crystal & symmetry & functional & result \\
\hline
SnCoBi$_{2}$O$_{6}$ & P2$_{1}$/c & r²SCAN+U & Néel temperature 4.1 K; molecular-field ordering temperature 8.6 K; paramagnetic Curie–Weiss temperature -19 K; spin-wave bandwidth 2.5 meV; max. magnon speed 1.5 km/s \\
ordered Cs$_{0.5}$K$_{1.5}$S & P$\bar{4}$m2 & r²SCAN+rVV10 & E_above_hull 49 meV per atom; cohesive energy of the solid 2.85 eV atom⁻¹; D$_{calc}$ 2.41 g/cm3 \\